Computed values

Task: estimate the optB86b-vdW on r2SCAN geometries result for Al migration by the vacancy mechanism in Al (Fm-3m) (self-diffusion).
Answer: E_a for diffusion, equilibrium c_v 1.09 eV

Q: What does RPBE on r2SCAN geometries give for Pd migration by the vacancy mechanism in Hf (P63/mmc) (on Hf's site, paired with a vacancy of Hf) (remark: the same calculation in r2SCAN missed its lab check on differences between solutes)?
A: The E_a for diffusion, equilibrium c_v is 2.81 eV and the diffusion activation energy at constant vacancy concentration is 0.57 eV.

Q: What does optB86b-vdW on r2SCAN geometries give for osmium diffusion by exchange with a vacancy in RuSi (Pm-3m) (Os_Si + V_Si start, lowest-energy pair with Os on the Ru site, rich limits from the elemental phases or spontaneous vacancy formation, competing phases ignored) (remark: the same calculation in r2SCAN missed its lab check; may not be converged with the cell's size; diffusion in real samples may be far faster)?
A: The E_a for diffusion, equilibrium c_v, Ru-rich is 1.12 eV and the E_a for diffusion, equilibrium c_v, Si-rich is 1.72 eV.

Q: What does PBEsol on r2SCAN geometries give for sodium diffusion by exchange with a vacancy in AlV₂C (P6₃/mmc) (occupying the Al lattice site, associated with a missing Al atom) (remark: the same calculation in r2SCAN missed its lab check; diffusion in real samples may be far faster)?
A: The activation energy of diffusion with equilibrium vacancies, referenced to bulk Al is 3.81 eV.

Task: estimate the r2SCAN meta-GGA result for magnesium diffusion by exchange with a vacancy in AlSc (Pm-3m) (at an Al lattice site with a paired Al vacancy, rich limits bounded by the pure elements or by spontaneously forming vacancies, no competing compounds included) (remark: this method missed its lab check; the whole cell distorts, so it may depend on the cell's size; an upper bound; diffusion in real samples may be far faster).
Answer: E_a for diffusion, equilibrium c_v, Sc-rich 3.36 eV and E_a for diffusion, equilibrium c_v, Al-rich 4.35 eV

Q: What does RPBE on r2SCAN geometries give for Pd migration by the vacancy mechanism in IrSi (Pnma) (on Si's site, paired with a vacancy of Si, axes b < a < c, rich limits set by the pure elements or spontaneous vacancies, ignoring other compounds) (remark: the same calculation in r2SCAN missed its lab check; an upper bound; diffusion in real samples may be far faster)?
A: The E_a for diffusion, equilibrium c_v, Ir-rich is 2.18 eV and the E_a for diffusion, equilibrium c_v, Si-rich is 3.51 eV.

Q: What does RPBE on r2SCAN geometries give for bismuth diffusion by exchange with a vacancy in TaN (P-62m) (at a Ta lattice site with a paired Ta vacancy, rich limits bounded by the pure elements or by spontaneously forming vacancies, no competing compounds included) (remark: the same calculation in r2SCAN missed its lab check; may not be converged with the cell's size; diffusion in real samples may be far faster)?
A: The E_a for diffusion, equilibrium c_v, Ta-rich is 6.69 eV and the E_a for diffusion, equilibrium c_v, N-rich is 4.73 eV.

Task: estimate the PBEsol on r2SCAN geometries result for titanium diffusion by exchange with a vacancy in ZrB₂ (P6/mmm) (at a Zr lattice site with a paired Zr vacancy, rich limits bounded by the pure elements or by spontaneously forming vacancies, no competing compounds included) (remark: the same calculation in r2SCAN missed its lab check; may not be converged with the cell's size; diffusion in real samples may be far faster).
Answer: E_a for diffusion, equilibrium c_v, Zr-rich 11.63 eV and E_a for diffusion, equilibrium c_v, B-rich 8.39 eV